DFT results

r2SCAN+rVV10 predicts that a B interstitial defect (B<sub>i</sub>) in stibnite diantimony trisulfide (space group Pnma, no. 62) has a Bader charge on B for defect charge state q = +3 of 1.58 e, a Bader charge on B for defect charge state q = +1 of 1.15 e and a Bader charge on B for defect charge state q = -1 of 1.18 e.
r2SCAN+rVV10 predicts that Mg-site B (B<sub>Mg</sub>) in magnesium cadmium telluride (Mg<sub>3</sub>CdTe<sub>4</sub>) (space group P-43m, no. 215) (ordered phase of the alloy) (remark: this charge state isn't settled) has a Bader charge on B for defect charge state q = +1 of 0.15 e and a Bader charge on B for defect charge state q = -1 of -0.36 e.